Computed values

| formula | theory | remark | shortest bond from adsorbate Ta to surface N [Å] | shortest bond from adsorbate Ta to surface Ta [Å] | shortest bond from adsorbate I to surface Ta [Å] | shortest bond from adsorbate N to surface Ta [Å] | longest Ta-I bond length within the adsorbate [Å] | Ta-N bond length within the adsorbate [Å] |
|---|---|---|---|---|---|---|---|---|
| TaNI3 adsorbed on (10-11)-oriented ε-TaN terminated by nitrogen atoms | rev-vdW-DF2 | some starts fell apart, so it may be short-lived | 2.04 | 2.71 | 2.97 | 2.06 | 3.25 | 1.91 |